Compound & Symmetry & Case & Functional & Result \\
\hline
Ag$_{3}$RuSc$_{4}$(110) slab & P4/mmm & 11.5 Å thick & PET-MAD-S 1.6 (machine-learned potential) & surface energy 1.44 J/m² \\
Ir$_{8}$Ni(110) slab & I4/mmm & 11.4 Å thick & N12 & work function 5.25 eV \\
Bi$_{4}$Cs$_{3}$H$_{4}$Rb & P1 & - & PBEsol & mean distance from Rb to its 3 nearest neighbours 3.342 Å \\
Hf$_{4}$InSn & P4/mcc & Ta$_{\mathrm{Hf}}$ center, substituted fraction x = 1/16 & r2SCAN+rVV10 & density of states within about 0.4 eV of the Fermi level 0.584 states/eV per atom \\
Ni$_{2}$Ge (dinickel germanide) & P6$_{3}$/mmc & Fe$_{\mathrm{Ni}}$ center (11-fold site), substituted fraction x = 1/24 & HISS & density of states within about 0.4 eV of the Fermi level 0.344 states/eV per atom; spin polarisation near the Fermi level 2.04 %; net spin moment of the cell 2.32 μB; largest spin moment on one atom 2.788 μB \\
Co$_{3}$Fe$_{3}$Ni & R3m & - & r2SCAN & net moment 2.08 μB per atom \\
BiO$_{2}$Y$_{2}$ & I4/mmm & Ge$_{\mathrm{Bi}}$ center, substituted fraction x = 1/5 & r2SCAN & density of states within about 0.4 eV of the Fermi level 0.151 states/eV per atom \\
CoNiTiZn & I$\bar{4}$m2 & - & r2SCAN & volume 12.0 Å³ per atom \\